Calculated properties

Compound; Space group; Case; Functional; Remark; Result
Ge(100)-(2×1), with one H on each dimer atom; -; "band of the N-C stretch of CH2 bonded to C and N (mixed with the N-C stretch of CH3 bonded to N; skeletal bend at Hf bonded to Ge and three N; one mode per cell) at the reacting site after the step Ge-H* + Hf(NEtMe)4 → Ge-Hf(NEtMe)3* + HNEtMe, 1.3 nm² cell"; r2SCAN+rVV10; "not checked against measurements; this method's intensities are noisy on Si and Ge, and weak ones by twofold or more; the product may have lower forms"; infrared band strength per cell for out-of-plane polarisation 12 km/mol
amorphous HfOF2; -; reaction HfCl* + F* + HCl(g) → HfCl2* + HF(g) at a top Hf atom (originally bonded to 6 F), 1.39 nm² cell; RPBE//r2SCAN+rVV10; "not checked against measurements; one site of one small amorphous model"; ΔE_rxn for the ligand-uptake step 0.69 eV
Cl_O in amorphous In-Zn oxide (In:Zn = 5:1); -; O site, first coordination shell in the undefected structure: 3 In at 2.04, 2.07, 2.11 Å; HSE06 (relaxed in HSE06); "a learned potential made the glass; not checked against measurements; one site in one model"; E_CBM - E(−/+) -1.71 eV
the reaction NH3* + I* → NH2* + HI* on Ru(0001); -; -; RPBE//rev-vdW-DF2; only an estimate, as no saddle converged; reaction barrier referenced to the separately adsorbed reactants 2.28 eV
substitutional F at the O site in amorphous InGaZnO4; -; O site originally coordinated by Ga (1.84 Å), Zn (1.96 Å) and In (2.19 Å); HSE06 (relaxed in HSE06); "a learned potential made the glass; not checked against measurements; one site in one model"; E_CBM - E(−/+) -1.24 eV
the reaction Al(CH3)2ClF* + IrF5* → Ir(CH3)F5* + Al(CH3)ClF* on Al/Ir-terminated IrAl(110); -; -; harmonic transition-state theory on optB88-vdW//rev-vdW-DF2; "the same calculation in rev-vdW-DF2 missed its lab check on barriers; only an estimate, as no saddle converged"; "lg(k_f/s⁻¹) at 200 °C, site-normalised, unit coverages -2.3; lg(k_f/s⁻¹) at 300 °C, site-normalised, unit coverages 0.6; lg(k_f/s⁻¹) at 400 °C, site-normalised, unit coverages 2.7; log10 k_b (s⁻¹ per site, unit coverages) at 300 °C 3.4"
the aqueous equilibrium [GaCl4]⁻ + Cl⁻ ⇌ [GaCl5]²⁻; -; -; ωB97M-V/SMD//B3LYP-D4 with no outer waters; "this method missed its lab check; the method's mean absolute error on like measurements is 8.1 log units"; "decadic logarithm of the complexation constant at 25 °C -7.3; standard Gibbs free energy of reaction at 25 °C 41.6 kJ/mol"
(2×1) Si(100) with H on every dimer atom, one each; -; "etch step (*Ge)2(*SiH)SiF + HF(g) → (*Ge)(*SiH)SiF2 + *GeH (HF breaking the Si-Ge back bond; Ge in place of two of the site's Si neighbours), surface area of 1.18 nm² per cell"; ωB97M-V//r2SCAN+rVV10 with a CCSD(T) cluster correction; not checked against measurements; "binding energy of the reactant on the surface before reaction (negative if bound) -0.33 eV; reaction energy with the separated reactants as the zero of energy -0.64 eV"
otherwise clean Si0.25Ge0.75(001)-2×1; -; reaction H* + H* → H2(g) (recombinative desorption) at the two atoms of one dimer (Si-H and Si-H), 2.51 nm² cell; transition-state theory on r2SCAN+rVV10; "this method missed its lab check on barriers; one random arrangement of the alloy"; "log10[k(300 °C)/s⁻¹] -7.5; log10[k(400 °C)/s⁻¹] -4.3; log10[k(500 °C)/s⁻¹] -2.0"
elementary step *WO2Cl2 + *SiH3 → *WO2Cl + *SiH3Cl on the W(110) surface; -; -; optB88-vdW//rev-vdW-DF2; "the same calculation in rev-vdW-DF2 missed its lab check; a pose with a barely broken bond is lower"; reaction barrier referenced to the separately adsorbed reactants 1.12 eV
WOCl4 adsorbed on bare anatase TiO2(101); -; coverage 0.86 per nm², intact; r2SCAN+rVV10; "partly dissociated, with a bond stretched by over 18%; at best metastable, as a reacted form is lower in r2SCAN+rVV10"; "total Bader charge summed over the adsorbate atoms, net of nuclear charge -0.15 e; shift in the local vacuum level above the surface upon adsorption 0.60 eV"
SrPdCd2; No. 63; r2SCAN-relaxed structure, a < c < b; r2SCAN with spin–orbit coupling; -; "resistivity–mean free path product for transport along a, constant-λ approximation 14.3 ×10⁻¹⁶ Ω m²; b-axis ρ₀λ figure of merit in the constant-mean-free-path approximation 25.7 ×10⁻¹⁶ Ω m²; c-axis ρ₀λ figure of merit in the constant-mean-free-path approximation 12.4 ×10⁻¹⁶ Ω m²; ρλ product (constant mean free path, from the direction-averaged conductivity) 15.8 ×10⁻¹⁶ Ω m²"